First-principles data

Crystal & Symmetry & System & Theory & Remark & Result \\
\hline
CaMnBi$_{2}$ & P4/nmm, no. 129 & (100) facet, t$_{film}$ = 4.5 Å & DFT-r2SCAN & not the ground state & density of states within about 0.2 eV of the Fermi level 0.498 states/eV per atom; largest spin moment on one atom 3.954 μB \\
TiTaSi$_{4}$ & Amm2, no. 38 & - & DFT-PBE & - & density of states within about 0.2 eV of the Fermi level 0.433 states/eV per atom \\
γ-titanium aluminide & - & - & LDA (VWN) & - & density of states within about 0.2 eV of the Fermi level 0.918 states/eV per atom; mean Fermi velocity 3.630 10⁵ m/s \\
TaWMo & P3m1, no. 156 & (11-20) facet, t$_{film}$ = 6.8 Å & DFT-PBE & - & density of states within about 0.2 eV of the Fermi level 0.998 states/eV per atom \\
LiFeP & P4/nmm & (100) surface, 9.1 Å film & DFT-PBEsol & doubtful & density of states within about 0.2 eV of the Fermi level 0.662 states/eV per atom \\
LaCu$_{2}$In & - & (110) surface slab, thickness ≈ 7 Å, Au substituted for the outermost In & DFT-r2SCAN & - & density of states within about 0.2 eV of the Fermi level 0.583 states/eV per atom \\
B2 RuAl & Pm-3m & (110) surface, 10.5 Å film & revPBE & - & density of states within about 0.2 eV of the Fermi level 0.909 states/eV per atom \\
Ni$_{2}$AuSn & Fm-3m, no. 225 & (110) facet, t$_{film}$ = 8.8 Å & DFT (LDA) & - & density of states within about 0.2 eV of the Fermi level 0.657 states/eV per atom \\
W$_{2}$MoSi$_{6}$ & C2/m, no. 12 & (100) facet, t$_{film}$ = 15.6 Å & RPBE & - & density of states within about 0.2 eV of the Fermi level 0.312 states/eV per atom \\
HfSn$_{2}$ & - & (0001) surface slab, thickness: approx. 13 Å & DFT-PBEsol & - & density of states within about 0.2 eV of the Fermi level 0.615 states/eV per atom \\
L11 PtAg & R-3m, no. 166 & (10-10) facet, t$_{film}$ = 4.1 Å & DFT-PBEsol & doubtful & density of states within about 0.2 eV of the Fermi level 0.729 states/eV per atom \\
Ag$_{2}$CuSn & Pmn2$_{1}$, no. 31 & (100) facet, t$_{film}$ = 4.6 Å & optB88-vdW & - & density of states within about 0.2 eV of the Fermi level 0.489 states/eV per atom \\
ZrCo6Ge6 & P6/mmm & (10-11) surface, 3.8 Å film & DFT-r2SCAN & - & density of states within about 0.2 eV of the Fermi level 0.846 states/eV per atom \\
Ni$_{2}$GeSi & Pmn2$_{1}$, no. 31 & (010) facet, t$_{film}$ = 5.3 Å & DFT-PBEsol & - & density of states within about 0.2 eV of the Fermi level 0.641 states/eV per atom \\
BaZn$_{2}$Ga$_{2}$ & P4/nmm, no. 129 & (100) facet, t$_{film}$ = 9.0 Å & DFT-PBE & - & density of states within about 0.2 eV of the Fermi level 0.675 states/eV per atom \\
orthorhombic NiGe & Pnma & (100) surface, 10.6 Å film & DFT-PBEsol & - & density of states within about 0.2 eV of the Fermi level 0.451 states/eV per atom \\
cerium hafnium nitride CeHfN₂ & - & (110)-oriented film, about 7 Å thick ({100} on the underlying cubic axes) & DFT-PBEsol & doubtful & density of states within about 0.2 eV of the Fermi level 0.669 states/eV per atom \\
AgCoAl & I4mm & (100) surface, 8.7 Å film & RPBE & - & density of states within about 0.2 eV of the Fermi level 0.892 states/eV per atom \\
cubic zirconium mononitride & - & (001) facet, t$_{film}$ = 6.9 Å & RPBE & - & density of states within about 0.2 eV of the Fermi level 0.314 states/eV per atom \\
titanium disilicide & - & (001) surface slab, thickness ≈ 7 Å, Al substituted for the outermost Si & DFT-PBEsol & - & density of states within about 0.2 eV of the Fermi level 0.829 states/eV per atom \\
PbBi & P4/mmm, no. 123 & (110) facet, t$_{film}$ = 12.5 Å & DFT-PBEsol & doubtful: the k-mesh, or the interpolation on it, may be too coarse & density of states within about 0.2 eV of the Fermi level 0.593 states/eV per atom \\
gold & I4/mmm, no. 139 & (001) facet, t$_{film}$ = 8.6 Å & DFT (LDA) & doubtful & density of states within about 0.2 eV of the Fermi level 0.328 states/eV per atom \\
Hf$_{2}$Nb$_{3}$ & Fmmm, no. 69 & (010) facet, t$_{film}$ = 4.9 Å & DFT-PBEsol & - & density of states within about 0.2 eV of the Fermi level 1.457 states/eV per atom \\
MgLaHg$_{2}$ & Fm-3m, no. 225 & (110) facet, t$_{film}$ = 5.3 Å & DFT-PBE & - & density of states within about 0.2 eV of the Fermi level 0.761 states/eV per atom \\